DFT results

| crystal | symmetry | case | method | substitution energy E_sub [eV] |
|---|---|---|---|---|
| tetragonal Nb2PtNi | P4/mmm | Al(Ni) center, 1/8 substitution | DFT-HSE06 | -0.74 |
| cubic AgCuAl6 | Fm-3m | Co(Cu) center, 1/4 substitution | DFT-PBEsol | -0.38 |